Calculated properties

RPBE predicts that the C-decorated Σ5 (210)[001] symmetric tilt grain boundary in bcc W (solute coverage of 1.11 nm⁻²) (remark: the same calculation in r2SCAN missed its lab check) has a ΔE_seg of the lowest-energy segregation site vs. the most stable bulk W site (negative = favourable) of -2.61 eV.